Computed values

r²SCAN, with the LDA for the positron predicts that NiAs-type CuSn has a defect-free positron lifetime τ_bulk of 162.2 ps.
DFT-r2SCAN predicts that BiCuP2Se6 (space group R-3) has a high-frequency dielectric constant ε∞ (r2SCAN) of 9.28.